Calculated properties

In experiments on SnO2 (P42/mnm), the density is 6950 kg/m³, or 6.95 g/cm³ (tetragonal, 293 K) and a = 4.74 Å.
Q: What does DFT (PBE) give for rutile SnO2 (P42/mnm) (started as Pnnm)?
A: The mass per unit volume is 6.634 g/cm^3, the mean nearest-neighbor separation is 2.089 angstrom, the a is 4.827 angstrom, the unit-cell edge length c is 3.238 angstrom and the minimum pair distance r<sub>min</sub> around Sn sites is 2.089 angstrom.